hexagonal AlB2 (10-11) on top of tetragonal TlInTe2 (100) | r²SCAN+rVV10 | d_min (film–substrate) 2.33 Å | dipole-induced potential shift at the interface -0.129 eV
cubic CoSi (111) on top of monoclinic MnPS3 (001) | r²SCAN+rVV10 | d_min (film–substrate) 2.17 Å
L12 VRh3 (110) on top of orthorhombic LaGaO3 (001) | r²SCAN+rVV10 | d_min (film–substrate) 1.79 Å | dipole-induced potential shift at the interface 0.0164 eV
I4/mmm Sr3Ti2O7(001) on Fd-3m Si(100) | r²SCAN+rVV10 | d_min (film–substrate) 1.73 Å | dipole-induced potential shift at the interface -4.05 eV